DFT results

Zn_6/ML-MoTe₂ (ML = monolayer), energetically best mounded or standing shape
functional: r2SCAN+rVV10
minimum Zn–Zn distance within the cluster: 2.52 Å
shortest bond length to surface Te: 3.01 Å
qB(cluster): 0.23 e
total Hirshfeld spin moment of the cluster: 0.0 μ_B
cluster–support adhesion energy, E_adh (gas-phase cluster fixed in the adsorbed geometry as reference, positive for binding): 1.36 eV

2-atom Zn cluster on the Al(111) surface, energetically best mounded or standing shape
functional: r2SCAN+rVV10
minimum Zn–Zn distance within the cluster: 2.49 Å
shortest bond length to surface Al: 2.55 Å
total Hirshfeld spin moment of the cluster: 0.0 μ_B
cluster–support adhesion energy, E_adh (gas-phase cluster fixed in the adsorbed geometry as reference, positive for binding): 1.57 eV